| crystal | symmetry | functional | remark | result |
|---|---|---|---|---|
| orthorhombic AgAuIn₂ | Amm2, No. 38 | optB88-vdW | doubtful: it includes the strain energy of another functional's geometry | formation energy -0.11 eV/atom |
| orthorhombic AgNCO | Cmcm, No. 63 | HSE06+D3 | doubtful: it relaxed to a cell whose proportions differ from the given one's by over 8% | calculated smallest direct gap 3.762 eV |